Formula; System; Method; Remark; ¹⁷O quadrupolar coupling constant C_Q [MHz]
a-InGaZnO4 (low density, 5.24 g/cc); "O atom (bonded to 1 In, 1 Ga and 2 Zn; 2.24 Å from the defect) at an O vacancy (charge 0; the missing O was bonded to 2 Ga and 1 Zn; nearest metals Ga at 1.7 Å, Ga at 1.8 Å, Zn at 1.9 Å, Zn at 2.9 Å and Zn at 3.6 Å)"; HSE06 on r2SCAN geometries; "such values missed their lab check; a learned potential made the glass"; -3.31